Simulation summary

crystal	symmetry	system	functional	result
aluminium (Al)	Fm-3m	Ti_Al + B_i defect complex, 108-site supercell, pair separation 4.46 Å, 1 common host neighbor, B coordinated by 6 Al	r2SCAN meta-GGA	change in the relaxation volume on pairing -0.6 Å³; largest displacement of a host atom 0.14 Å; Bader charge of Ti 0.92 e; shortest Ti-Al distance 2.73 Å; displacement of Ti off the lattice site 0.02 Å; Bader charge of B -3.62 e
copper (Cu)	Fm-3m	interstitial N paired with interstitial O, 108-site cell, pair separation 4.34 Å, no common host neighbours, N with 6 and O with 6 Cu neighbours	r2SCAN meta-GGA	change in the relaxation volume on pairing -0.3 Å³; largest displacement of a host atom 0.20 Å; Bader charge of N -1.20 e; shortest N-Cu distance 1.91 Å; Bader charge of O -1.14 e; shortest O-Cu distance 1.95 Å